amorphous Ga-Zn oxide (Ga:Zn = 1:5), O atom (bonded to 4 Zn; 3.20 Å from the defect) at an O vacancy (charge 0; the missing O was bonded to 1 Ga and 3 Zn; nearest metals Zn at 1.6 Å, Ga at 1.6 Å, Zn at 2.4 Å, Zn at 2.4 Å and Ga at 3.2 Å)
functional: r2SCAN
remark: such values missed their lab check; a learned potential made the glass
¹⁷O QCC (C_Q): -1.95 MHz
quadrupolar asymmetry parameter η_Q: 0.64

monoclinic HfO₂(1̄11) hydroxylated to 2.3 bridged and 2.3 terminal OH groups/nm², N atom (in C16H40N4Ta; bonded to 2 C and Ta; one of 2 alike) of reacted Ta(NtBu)(NEt2)3 (turned into C16H40N4Ta (with H from the slab, on O)), coverage 0.57 per nm²
functional: r2SCAN+rVV10
remark: other products may be lower
bond distance R(N–C): 1.46 Å
bond distance R(N–Ta): 2.03 Å
z coordinate relative to the highest non-hydrogen atom of the slab without adsorbate: 1.7 Å